DFT results

* AgNiPt2 (No. 123): GGA-PBEsol lattice parameter a 2.733 Å, lattice parameter c 7.647 Å, mass per unit volume 16.18 g/cm^3, average nearest-neighbor distance 2.616 Å, shortest interatomic distance 2.577 Å